Calculated properties

- monoclinic Sr4U2O9 (space group P2_1/c): r2SCAN+U modulus of rigidity 51 GPa, modulus of elasticity 132 GPa
- monoclinic CsGa3Te4 (space group P2/m): r2SCAN+rVV10 modulus of rigidity 8 GPa, modulus of elasticity 20 GPa
- tetragonal CeCo2P2 (space group P4/nmm): r2SCAN modulus of rigidity 97 GPa, modulus of elasticity 243 GPa
- rhombohedral La2Ni2Se (space group R-3m): r2SCAN modulus of rigidity 22 GPa, modulus of elasticity 60 GPa